Computed values

Compound	Symmetry	Case	Functional	Remark	Result
NaAu2PSe4	I222	external pressure of 1.5 GPa	DFT (PBEsol)	-	lowest optical phonon at the zone centre (negative if imaginary) -31.14 cm⁻¹
HfTiSe2Te2	P2/m	-	optB88-vdW	-	lowest optical phonon at the zone centre (negative if imaginary) -103.1 cm⁻¹
B2ClBr5	Pm	external pressure of 4 GPa	r2SCAN+D3(BJ)	-	lowest optical phonon at the zone centre (negative if imaginary) 54.58 cm⁻¹
Au2Al	P21/m	-	PET-OMAD-S (machine-learned potential)	-	lowest optical phonon at the zone centre (negative if imaginary) 48.92 cm⁻¹
Ti4WIn3	P4/mmm	-	DFT (PBEsol)	-	lowest optical phonon at the zone centre (negative if imaginary) 71.87 cm⁻¹; resistivity from phonons at 300 K (in the basal plane) 61.76 μΩ cm; resistivity from phonons at 300 K (along c) 406.2 μΩ cm; electron-phonon coupling constant λ 0.614; electrons' mean free path at 300 K 2.614 nm
ScTa5	Cmmm	-	DFT (r2SCAN)	-	lowest optical phonon at the zone centre (negative if imaginary) 64.58 cm⁻¹
CdPbTeO6	P312	-	hybrid DFT (HSE06)	-	lowest optical phonon at the zone centre (negative if imaginary) 79.15 cm⁻¹
AuLiF6	R-3	-	DFT (r2SCAN)	-	lowest optical phonon at the zone centre (negative if imaginary) 125.7 cm⁻¹; mean lattice thermal conductivity at 300 K 1.770 W/(m K); lattice thermal conductivity across the c axis at 300 K 1.672 W/(m K); lattice thermal conductivity along the c axis at 300 K 1.966 W/(m K); mean lattice thermal conductivity at 300 K with a single isotope of each element 1.771 W/(m K)
Sc3Zr	P4/mmm	-	DFT-LDA	-	lowest optical phonon at the zone centre (negative if imaginary) 104.2 cm⁻¹
Mg2Be2SSe3	P3m1	-	DFT (r2SCAN)	-	lowest optical phonon at the zone centre (negative if imaginary) 41.16 cm⁻¹
LaMnSi	P4/nmm	using the LaMnGe cell parameters	DFT (r2SCAN)	doubtful: it relaxed to a cell whose proportions differ from the given one's by over 8%	lowest optical phonon at the zone centre (negative if imaginary) 99.24 cm⁻¹
Ga2AlAsP4	Amm2	-	DFT (PBEsol)	-	lowest optical phonon at the zone centre (negative if imaginary) 53.08 cm⁻¹
4H hexagonal Ag	-	-	MACE-MPA-0 (machine-learned potential)	-	lowest optical phonon at the zone centre (negative if imaginary) 45.79 cm⁻¹
BaCaMo4O8	Amm2	+2.4% uniaxial strain parallel to [001]	DFT (r2SCAN)	-	lowest optical phonon at the zone centre (negative if imaginary) 84.85 cm⁻¹
IrS2	P42/mnm	-	DFT (PBEsol)	-	lowest optical phonon at the zone centre (negative if imaginary) -109.5 cm⁻¹
Hf2NbSe2Te4	P3m1	-	rVV10	-	lowest optical phonon at the zone centre (negative if imaginary) 18.47 cm⁻¹